Calculated properties

Al$_{35}$Si$_2$Sb$_{35}$ (P31m, trigonal)
functional: r²SCAN+rVV10
theoretical band gap E$_g$: 0.0 eV

Cs$_2$BeGeTe$_4$ (Cc, monoclinic)
functional: HSE
theoretical band gap E$_g$: 1.1 eV